Computed values

A full inhibitor layer of dichlorodimethylsilane (bound by SiMe2Cl2 + H* → SiC2H6Cl* + HCl) on OH-terminated amorphous SiO2 (4.1 OH nm⁻²) (1.45 nm² cell, 2.8 molecules per nm²) was studied in r²SCAN+rVV10 (remark: one patch of a glass that a learned potential made; the slab has a lower form; this layer may not form), where its diameter of the largest gap after removing the most weakly bound molecule equals 5.5 Å, its A_vdW/A_surface, with A_vdW the area covered by the molecules' van der Waals spheres equals 0.78, its largest pinhole diameter equals 2.3 Å and its average adsorbate height above the surface (to the top atom of each molecule) equals 3.1 Å.
Within PBE0-D3(BJ), gaseous MoO2(NEt2)2 is found to have a coordination bond length Mo-O, central atom to ligand of 1.692 Å, a coordination bond length Mo-N, central atom to ligand of 1.930 Å, an intrinsic atomic orbital partial charge on the central molybdenum of 1.66 e and a Bader partial charge on the Mo centre of 2.54 e.
Within ωB97M-V//ωB97X-D3(BJ), the gas-phase dissociation AlBr3⁺ → AlBr2⁺ + Br (remark: not checked against measurements) is found to have a fragmentation energy at 0 K of 1.22 eV.
Within LAK on r²SCAN geometries, a Zn atom (bonded to 4 O; 3.92 Å from the defect) at an O vacancy (charge 0; the missing O was bonded to 1 In and 3 Ga; nearest metals Ga at 1.8 Å, Ga at 2.3 Å, Ga at 2.3 Å, In at 2.4 Å and Ga at 3.6 Å) in InGaZnO4 with an amorphous structure (remark: such values missed their lab check; a learned potential made the glass; it may ionize in a larger cell) is found to have a nuclear quadrupole coupling constant C_Q of ⁶⁷Zn of 46.3 MHz.
Within PBE0-D3(BJ)//ωB97X-D3(BJ), the vapor-phase conversion of SiCl(CH3)3 and SiH3 into Si(CH3)3 and SiH3Cl by an abstraction mechanism is found to have a ΔH of reaction at 298 K of 37.1 kJ/mol.
gaseous CoCl2 (name: cobalt dichloride) was studied in B2GP-PLYP-D3(BJ)//ωB97X-D3(BJ) (remark: not checked against measurements), where its ionisation energy (vertical) equals 10.70 eV, its adiabatic IE equals 10.62 eV and its vertical EA equals 2.67 eV.
Within r2SCAN, substitutional S solute on the Pt site at a coherent (111) twin boundary in platinum (Pt) (Fm-3m) (remark: not checked against measurements; a lower structure may be missing) is found to have a segregation energy at the site closest to the fault plane (negative = bound) of -0.153 eV.
Within ωB97X-D3(BJ), gaseous NbOCl3⁻ (doublet, anion of: trichlorooxoniobium) is found to have a Nb–O interatomic distance of 1.698 Å, a r(Nb-Cl) (center to ligand) of 2.395 Å, a smallest Cl–Nb–Cl bond angle of 97 degrees, a largest ∠Cl–Nb–Cl of 111 degrees, a smallest Cl–Nb–O valence angle of 109 degrees and a maximum Cl-Nb-O angle of 118 degrees.